According to r²SCAN+rVV10, a 3-layer stack of MoSi2N4 in AbBcBbA BaAcAaB AbBcBbA stacking (bottom-up stacking notation, uppercase anions) (remark: not checked against measurements) has an interlayer binding energy per unit area per interface of 29.36 meV/Å^2, a potential step (top vacuum minus bottom vacuum) of 0.0 mV and an out-of-plane 2D polarisation (positive upwards) of 0.000 pC/m.

According to r2SCAN meta-GGA, niobium mononitride (Fm-3m, No. 225) (pure shear stress on the (001) plane in the [110] direction) (remark: in r2SCAN the structure is unstable, or nearly so, even before it's strained) has a relative change in shear-plane spacing at 1.4% shear strain of 0.0 %, a relative change in shear-plane spacing at 3.5% shear strain of 0.0 %, a relative change in shear-plane spacing at 7% shear strain of 0.0 %, a relative change in shear-plane spacing at 10.5% shear strain of 0.1 %, a relative change in shear-plane spacing at 14% shear strain of 0.2 % and a relative change in shear-plane spacing at 15.8% shear strain of 0.3 %.

According to ωB97M-V//ωB97X-D3(BJ), gaseous ZrF4(PH3) (name: tetrafluoro(phosphine)zirconium) has a r_rms (added-electron orbital, anion at its optimized geometry) of 2.1 Å.

At the HSE06 hybrid DFT level, Ag(Zr) in zirconium dioxide (P4₂/nmc, No. 137) (remark: less sure for a partly filled d or f shell; the host's gap may be too narrow) shows a (1−/2−) double acceptor level above the valence band of 1.76 eV, a (1−/2−) double acceptor level below the conduction band of 3.98 eV, a (2−/3−) triple acceptor level above the valence band of 2.41 eV and a (2−/3−) triple acceptor level below the conduction band of 3.33 eV.